Computed values

Calculations on Li₂ZnGeSe₂S₂(0 1 0) in Pmn2₁ (against: water) with band alignment (HSE06, as a correction to r²SCAN+rVV10) yield a margin for making hydrogen at pH 7 by HSE06 of 0.84 eV, a margin for making oxygen at pH 7 by HSE06 of 1.00 eV and a limiting margin for splitting neutral water by HSE06 at the most stable face of 0.84 eV.
With OFR2, we obtain for VMo2Si6 in C222 a volume of 13.0 Å³/atom.